Calculations on NH3* dissociation to NH2* + H* on O/Ru(10-15) with 8.9 O atoms/nm² (slab area 1.35 × 10⁻¹⁴ cm² per cell) with rev-vdW-DF2 (remark: this method missed its lab check on clean surfaces' barriers; the barrier may be too high, as the path starts above the reactants' lowest state; the layer rearranges into a higher form than its reference, and a lower one may exist; the search may have missed a lower arrangement of the layer) yield an ETS(covered) − ETS(clean), both relative to the gas phase of 0.63 eV. Calculations on HF* → F* + H* on C-precovered Mo(110) (11.6 C/nm²) (slab area 1.12 × 10⁻¹⁴ cm² per cell) with optB88-vdW//rev-vdW-DF2 (remark: the same calculation in rev-vdW-DF2 missed its lab check on clean surfaces' barriers; the layer has a lower arrangement that the search missed; the surface itself rearranges; counts from the reactant's rearranged layer; the search may have missed a lower arrangement of the layer; may include a further rebuilding of the surface) yield an ETS(covered) − ETS(clean), both relative to the gas phase of 0.11 eV.